DFT results

HISS predicts that missing O atom near the interface of a SiO2 film on Si(110) (5.5 Å into the amorphous SiO2 from interface 2, at a site bonded to 2 Si) (remark: one site in one model; shallow levels aren't counted) has an equilibrium charge state for any Fermi level position in the Si gap of 0.00 e.